Computed values

optB86b-vdW predicts that Sr2Mn4PbSi3 in Amm2, #38 has a net magnetic moment μ of 0.76 μB/atom.
AM05 gives In4NPAs2 in P-4m2, #115 an E_f of -0.02 eV per atom.
PBEsol+SOC gives CaCrRh2 in P4/mmm a density of states N(E) averaged over approximately EF ± 0.2 eV of 0.817 states/eV per atom, a largest single-site spin moment (m_max) of 1.918 μ_B and a magnitude of the largest atomic orbital magnetic moment of 0.026 μ_B.
optB88-vdW gives NbMo3SSe7 in Pm, #6 a density of states N(E) averaged over approximately EF ± 0.4 eV of 0.328 states/eV per atom.
DFT-r2SCAN gives HgZn3Se2Te2 in R3m an E_f of -0.53 eV per atom.
DFT-r2SCAN predicts that YZrGe in P4/nmm, #129 has a C33 of 177.3 GPa, a C44 of 54.51 GPa, a ν (Hill average) of 0.262, a polycrystalline P-wave velocity of 5.026 km/s, a polycrystalline shear wave velocity of 2.854 km/s and an elastic Debye temperature θD of 331.1 K.
DFT (LDA) gives Na2LiAu3C6 in R32, #155 a conduction-band effective mass of 0.26 m_0.
DFT-HSE06 gives Sc3Ni4Zn2 in C2/m (on the lattice of Sc3Pd4Zn2) a calculated electronic band gap of 0.00 eV.
DFT-PBEsol gives Ni4SnSb in P4mm, #99 a cell volume per atom of 14.0 Å³ per atom.
DFT-PBEsol gives AlSiTaO6 in P42nm, #102 a cell volume per atom of 9.5 Å³ per atom.
DFT-PBEsol gives TiSiO4 in I41/a (+1.5% uniaxial strain along [110]) a cell volume per atom of 8.8 Å³ per atom.
BEEF-vdW predicts that Ti3ReSe8 in P-3m1, #164 has a calculated electronic band gap of 0.00 eV.